{"formula": "monoclinic C1 La6 Zn2", "sg": "P21/c", "xc": "r²SCAN", "bulk resistivity times mean free path along the axis where the product is largest [×10⁻¹⁶ Ω m²]": 48.0, "spin polarisation of the current [%]": 5}
{"formula": "monoclinic Au4 Cu3 Ni2", "sg": "C2/m", "xc": "r²SCAN", "bulk resistivity times mean free path along the axis where the product is largest [×10⁻¹⁶ Ω m²]": 9.70}
{"formula": "tetragonal Cr1 Fe4 Ti5", "sg": "P4/mmm", "xc": "r²SCAN", "bulk resistivity times mean free path along the axis where the product is largest [×10⁻¹⁶ Ω m²]": 32.0, "spin polarisation of the current [%]": 1}
{"formula": "monoclinic Si1 Te3 Y4", "sg": "P2/c", "xc": "r2SCAN+rVV10", "bulk resistivity times mean free path along the axis where the product is largest [×10⁻¹⁶ Ω m²]": 38.2}
{"formula": "CaYPt2", "sg": "P4/mmm", "xc": "r²SCAN", "bulk resistivity times mean free path along the axis where the product is largest [×10⁻¹⁶ Ω m²]": 12.1}
{"formula": "monoclinic La6 S5 Se1", "sg": "C2/m", "xc": "r2SCAN+rVV10", "bulk resistivity times mean free path along the axis where the product is largest [×10⁻¹⁶ Ω m²]": 16.1}
{"formula": "tetragonal Co1 Pd1 Sc2", "sg": "P4/mmm", "xc": "r²SCAN", "bulk resistivity times mean free path along the axis where the product is largest [×10⁻¹⁶ Ω m²]": 14.9}
{"formula": "monoclinic Ca8 Pt1 Zn2", "sg": "Cm", "xc": "r²SCAN", "bulk resistivity times mean free path along the axis where the product is largest [×10⁻¹⁶ Ω m²]": 35.0}